Computed values

crystal, symmetry, method, result
triclinic MnPF, "P-1, no. 2", DFT-r2SCAN, "band gap pressure coefficient 5.4 meV/GPa; theoretical hydrostatic deformation potential of the gap (dE_g/dlnV) -0.31 eV; theoretical volume deformation potential of the minimum direct band gap -0.51 eV; volume dependence of the magnetic moment, ∂ln m/∂ln V 0.31; bulk modulus −V(∂P/∂V) 56.9 GPa"
La4GeSbTe2, P2/m, r²SCAN+rVV10, interband ε2 at 3 eV 8.3; interband ε2 at 5 eV 9.4
cubic Cs2ZnOs(CN)6, "Fm-3m, no. 225", DFT-r2SCAN, elastic shear modulus 10.1 GPa; Young's modulus E 28.9 GPa; transverse contraction ratio 0.43; D_calc 3.76 g/cm^3; bulk modulus −V(∂P/∂V) 64.2 GPa; universal elastic anisotropy index 7.1
HfIrAl, Pnma, DFT-r2SCAN, spectral reflectance R(λ) at 450 nm 48 %; spectral reflectance R(λ) at 550 nm 48 %; spectral reflectance R(λ) at 633 nm 52 %; spectral reflectance R(λ) at 650 nm 52 %